Calculations on Al3PtZr2 (P6_3/mmc) with DFT (r2SCAN) yield a sizes of spin moments (with spin-orbit coupling, Zr) of 0.30 μB. With hybrid DFT (HSE06), we obtain for NaNiS2O8 (P-3) a computed least direct gap of 1.24 eV. Calculations on CrMnCsF6 (P312) with r2SCAN+U shifted to the HSE06 gap yield a refractive index at 589 nm (across c) of 1.47 and a refractive index at 589 nm (along c) of 1.45. Calculations on BiSr2F8 (Immm) with DFT (r2SCAN) yield a reflectance (450 nm) of 5 %, a reflectance (550 nm) of 6 %, a reflectance (633 nm) of 6 % and a reflectance (650 nm) of 8 %. With DFT (r2SCAN), we obtain for Nb2Ta3Ti (Cmmm) a magnetic moment of 0.0 μB/atom. With DFT (r2SCAN), we obtain for Zn2Y2GeSi (Pmmn) a mean Bader basin volume (Y) of 16.4 Å³, a mean Bader basin volume (Zn) of 18.6 Å³, a mean Bader basin volume (Ge) of 25.4 Å³ and a mean Bader basin volume (Si) of 23.9 Å³. Calculations on NbKCsSe2S (C2/m) with r2SCAN+rVV10 yield a hole mass (along b) of 1.1 m_e and a hole mass (along c) of 14 m_e. Calculations on PuMnCa2O6 (R-3) with hybrid DFT (HSE06) yield a sizes of the largest moments within atomic spheres (Pu) of 3.53 μB and a sizes of the largest moments within atomic spheres (Mn) of 2.76 μB.